DFT results

[LDA] Al4TaC5 [I4/m] (remark: doubtful: it includes the strain energy of another functional's geometry): formation energy from the elements = 0.21 eV per atom
[r2SCAN] CoNi2Ga [P4/mmm]: total magnetic moment per atom = 0.55 Bohr magnetons per atom
[r2SCAN] VFe8 [I4/mmm], +0.75% biaxial strain in the (001) plane (remark: doubtful): density of states within about 0.2 eV of the Fermi energy = 0.489 states/eV per atom, DOS spin polarization near EF = -27.44 %, largest local spin magnetic moment μ_spin = 2.489 Bohr magnetons
[GAM] Mg4STe3 [P3m1]: electron effective mass m* = 0.23 m_e
[r2SCAN] Sc4In3Se [Cmmm]: average volume per atom = 23.9 A^3/atom
[PBEsol] CsMg4N2As [P4/mmm] (remark: doubtful): hole conductivity effective mass (directional harmonic mean) = 0.221 m_e
[rVV10] Sn3CdO4 [Amm2]: computed energy band gap = 0.00 eV
[rigid-ion Morse (force field)] BaZnGe2O6 [R-3], in the unit cell of SrZnGe2O6: Voigt–Reuss–Hill shear modulus = 51.83 GPa, isotropic Young's modulus in the Voigt–Reuss–Hill (VRH) scheme = 136.4 GPa, c11 = 292.7 GPa, c12 = 102.5 GPa, c13 = 53.53 GPa, c33 = 166.4 GPa
[PBEsol] Ta2Co3NiSi4 [C222], in the unit cell of Hf2Co3NiSi4: Debye temperature from elastic constants = 429.9 K
[r2SCAN] Li3Y3Pd2PtSi3 [Cm], Cm atomic arrangement (remark: doubtful: it includes the strain energy of another functional's geometry): formation energy from the elements = -0.77 eV per atom
[AM05] CrPd6Zn [P4/mmm], FM configuration: largest local spin magnetic moment μ_spin = 2.348 Bohr magnetons
[r2SCAN] VRh6In [P4/mmm]: formation energy from the elements = -0.33 eV per atom
[r2SCAN] cubic PbHfO3 [Pm-3m]: median optical transition energy E_med = 6.643 eV
[PBEsol] Mg4SnTe4Se [Cm]: formation energy from the elements = -0.70 eV per atom
[PET-OMAD-S (machine-learned potential)] Sc4SnTe4 [C2/m]: average volume per atom = 26.9 A^3/atom
[HSE06] TaNb3C2N2 [P3m1]: average volume per atom = 11.0 A^3/atom